Calculations on a hexagonal perovskite Ba3MgIr2O9(0001) slab with r2SCAN yield a surface energy of 1.16 J m⁻².

With r2SCAN, we obtain for Pd6Se (space group Pnma) a volume of 15.9 Å3/atom.

With HSE06, we obtain for In3AlO6 (space group R-3) a volume of 11.8 Å3/atom.

Calculations on CrPSe3 (space group #12) with r2SCAN+rVV10 yield a shear modulus of 18 GPa and an elastic modulus (E) of 46 GPa.

Calculations on Ba10Ge7O3 (space group #187) with r2SCAN+rVV10, from the optical spectrum yield a ħω_p (Drude) of 0.87 eV.

With r2SCAN+U, we obtain for Li4AlCr3O8 (space group P2/m) a magnetization M of 0.00 μ_B/atom.

With r2SCAN+U, we obtain for ZrWO4 (space group #2) (non-spin-polarized) a calculated Eg (direct) of 1.55 eV.

Calculations on tuite (Ca3(PO4)2) with r2SCAN yield a magnetization M of 0.00 μ_B/atom.

With r2SCAN+rVV10, we obtain for InSCl (space group P21/c) a lattice contribution to the thermal conductivity at room temperature, maximized over direction (Boltzmann equation, r2SCAN functional) of 1.71 W m-1 K-1.

Calculations on a Mn4Fe2Ga3(11-6) slab (space group #12) with r2SCAN yield an electron work function of 4.53 eV.

Calculations on BaPdS2 (space group #63) with a photodiode's simulation (drift-diffusion, with HSE06's gap and AMSET on r2SCAN+U's bands) yield a photodetector bandwidth of 5.72 GHz, an efficiency-bandwidth product of 5.72 GHz and a photodiode saturation current density of 1170.4 A/cm².

Calculations on stannite Cu2ZnGeS4 (space group #121) (temperature: 300, mass of: Ge, mass: 118.7) with Boltzmann equation in r2SCAN, with Ge's mass set to 118.7 yield a coherence fraction κC/(κP + κC) at room temperature from r2SCAN BTE calculations with one element's mass modified of 1.60 %, a r2SCAN BTE 4ph share of heat-carrying phonon scattering at room temperature with mass substitution on one element of 15.7 %, a mean free path above which phonons carry half of the heat at room temperature (Boltzmann transport equation, r²SCAN, altered mass for one element) of 204.9 nm, a κph,a (300 K, r2SCAN BTE, modified mass for one atomic species) of 10.67 W m-1 K-1, a b-axis lattice thermal conductivity at room temperature (BTE, r2SCAN) with the atomic mass of one element changed of 10.67 W m-1 K-1 and a κph ∥ c (300 K, phonon BTE, DFT-r2SCAN, modified mass for one element) of 9.62 W m-1 K-1.

With r2SCAN, we obtain for KAuTe (space group P63/mmc) a light transmittance τv of a layer of thickness 10 nm under daylight illumination of 65 %, a quasi-static Q_LSPR (−ε1/ε2) at 633 nm of 0.00, a reflectance at 633 nm of 23 % and a ΔR between polarizations at 633 nm of 12 points.

Calculations on Fe8Al (space group #139) with r2SCAN yield a maximum on-site magnetic moment of 2.77 μ_B, a saturation magnetisation μ_0M_s of 2.24 T, an absolute spin polarisation at the Fermi level of 47 % and an energy of the lowest non-ferromagnetic order relative to the ferromagnetic state of 220 meV per magnetic atom.

Calculations on ordered ScIn0.5Al0.5 (space group #225) with r2SCAN yield a ΔHf of -0.46 eV atom⁻¹.

With HSE06, we obtain for NdCrB4 (space group #55) (remark: 4f levels left out) a calculated band gap Eg of 0.00 eV.

With r2SCAN, we obtain for a Sc2Ge3(010) slab (space group #71) an electron work function of 4.47 eV.

Calculations on ordered Mg0.8Cd0.2Se (space group #160) with r2SCAN yield a volume of 26.8 Å3/atom.

With HSE06, on the structure from r2SCAN+U, we obtain for CuNiMnO4 (space group #95) an ion-clamped dielectric constant of 6.36.

Calculations on KTlGeS3 (space group #12) with r2SCAN+rVV10, without spin-orbit coupling, over all directions yield an effective mass of electrons of 1.07 mₑ.

Calculations on a Mo2Si(332) slab (space group #140) with r2SCAN yield an electron work function of 4.38 eV.

With r2SCAN, we obtain for ScAl2B6 (space group #55) a shear modulus of 140 GPa and an elastic modulus (E) of 339 GPa.

With r2SCAN, we obtain for an antiperovskite La3PbC(211) slab an electron work function of 2.49 eV.

With r2SCAN, we obtain for Cs5Te3 (space group #87) an energy separation between the highest and second-highest valence bands at the VBM k-point of 0.03 eV, a minimum splitting between the top two valence bands near the VBM of 0.00 eV and an energy separation between the VBM and the opposite-spin valence band edge of 0.00 eV.